formula  symmetry  system  functional  net magnetization [μB per atom]  measured
Ni  Fm-3m  -  r²SCAN  0.72  saturation moment per atom = 0.604 μB (fcc, 0 K)
Cs2MoZnF6  Fm-3m, cubic  -  PW91  0.20  -
L10 MnNi  P4/mmm, tetragonal  pressurized to 9 GPa  PBE  0.00  -
YCo2Si  P63/mmc  -  PBE  0.00  -